When interstitial Mg at the perfect basal screw dislocation in GaN (space group P63mc) (Burgers vector 1/3⟨11-20⟩, line along ⟨11-20⟩, core structure: shuffle set, in the middle of a six-membered ring, one defect per 12.7 Å of line) is calculated with DFT-r2SCAN, the distance between Mg and its closest neighboring atom at the core, charge 0 is 1.95 Å, the q_Löwdin(Mg) at the dislocation core, defect charge q = 0 is 1.69 e, the distance of the lowest-energy site from the dislocation core centre, charge state 0 is 2.0 Å and the excess Voronoi volume of its most stable site in the clean dislocation core, for charge state 0 is 0.8 %. We ran PBE0-D3(BJ)//ωB97X-D3(BJ) on the gas-phase dissociative electron attachment e⁻ + Ir(OAc)2 → Ir(OAc) + OAc⁻ (remark: not checked against measurements; a ground state's spin is unsure) and found that its thermochemical threshold at 0 K is 1.95 eV. We ran PBE0-D3(BJ) on the gas-phase reaction BMe2(dmp) → BMe2 + dmp (dmp: 3-dimethylaminopropyl) (remark: not checked against measurements) and found that its bond dissociation enthalpy (BDE) at 298 K is 467.3 kJ/mol and its reaction entropy ΔS_r (298 K, 1 bar) is 250 J/(mol K). We ran RPBE//PBE0-D3(BJ) on the gas-phase reaction cyclo[C(CH3)(SiH3)CHCHCHCH] → MeCp + SiH3 and found that its ΔH_rxn at 298 K is 219.7 kJ/mol. When an O atom (of a hydroxyl; neighbours Ga at 2.05 Å (which has 5 O), In at 2.28 Å (5 O), In at 2.34 Å (6 O); H at 0.991 Å; 0.99 Å from the defect) at interstitial H (charge +1; as a hydroxyl; nearest metals Ga at 2.4 Å, Zn at 2.6 Å, In at 2.6 Å, Ga at 2.7 Å and Zn at 2.9 Å) in amorphous mixed oxide of indium, gallium and zinc in the atomic proportions 1:3:2 is calculated with DFT-r2SCAN (remark: not checked against measurements; a learned potential made the glass; without the cell's charged background, about 0.2 eV higher per unit of positive charge; with the core hole its sign may differ), the ΔE_B(O 1s, initial state) with respect to the pristine-film O average is 0.88 eV and the initial-state O 1s core-level binding energy shift relative to the same atom in the defect-free structure is 1.36 eV. We ran CCSD(T)//ωB97X-D3(BJ) on gaseous Ir(CO)2(NO) (name: dicarbonyl(nitrosyl)iridium) (remark: not checked against measurements) and found that its IE_v is 9.10 eV, its adiabatic ionisation energy is 8.69 eV, its vertical electron affinity EA_v is 1.82 eV, its EA_adiab is 2.10 eV and its vertical electron detachment energy of the anion is 2.23 eV. We ran r2SCAN+rVV10 on the initially bare (100) surface of TiN after N→O exchange of 2.8 per nm² (0.71 nm² supercell) (remark: from a provisional projection) and found that its initial mean ICOHP of intact Ti–N backbonds, surface Ti later bonded to 1 added O is -3.38 eV and its ⟨ICOHP⟩ of intact Ti–N backbonds, after modification, surface Ti with 1 added O is -3.52 eV. We ran scalar-relativistic r2SCAN on a neutral Al atom interacting with a neutral Cu atom in vacuum (most stable electronic state found within the spin-unrestricted approach) (remark: spin-contaminated, so the true ground state's may differ) and found that its twice the total spin projection (2S_z) at 0.8 Å is 2. When an O atom (bonded to 1 In, 1 Ga and 2 Zn; 3.73 Å from the defect) at an O vacancy (charge +2; the missing O was bonded to 2 In, 1 Ga and 1 Zn; nearest metals In at 1.9 Å, Zn at 2.0 Å, Ga at 2.4 Å, In at 2.6 Å and Zn at 3.2 Å) in amorphous mixed oxide of indium, gallium and zinc in the atomic proportions 1:1:4 is calculated with LAK on r2SCAN geometries (remark: such values missed their lab check; a learned potential made the glass), the ¹⁷O quadrupolar coupling constant C_Q is 2.72 MHz. When an adlayer of chd on Ru/Si-terminated CsCl-type RuSi(110) (0.97 nm² cell, chd: 1,3-cyclohexadiene) is calculated with optB88-vdW//rev-vdW-DF2 (remark: not checked against measurements), the average E_ads at 1.0 adsorbates/nm², negative for exothermic adsorption is -1.41 eV, the average E_ads at 2.1 adsorbates/nm², negative for exothermic adsorption is -1.26 eV and the average E_ads at 3.1 adsorbates/nm², negative for exothermic adsorption is -0.84 eV. When an O atom (bonded to 4 Zn; 2.84 Å from the defect) at interstitial H (charge +1; as a hydroxyl; nearest metals Zn at 2.3 Å, Zn at 2.4 Å, Zn at 2.5 Å, Zn at 2.7 Å and Zn at 3.0 Å) in amorphous Ga-Zn oxide (Ga:Zn = 1:5) is calculated with DFT-r2SCAN (remark: such values missed their lab check; a learned potential made the glass), the ¹⁷O quadrupolar coupling constant C_Q is -2.45 MHz and the EFG asymmetry parameter η is 0.64. When a germanium interstitial (Ge_{i}) in diamond cubic Si (charge +1, spin 1/2, about C3v symmetry, nucleus: Si with 4 Si at 2.36 Å, 6.75 Å from the atom with the most spin) is calculated with DFT-HSE06 (remark: this charge is never the stable one; probably depends on the cell's size; the isotropic part lacks core polarization), the isotropic hyperfine interaction with the ²⁹Si nucleus is -11.9 MHz and the silicon-29 dipolar hyperfine coupling constant (A∥ − A_iso)/2 is -0.38 MHz.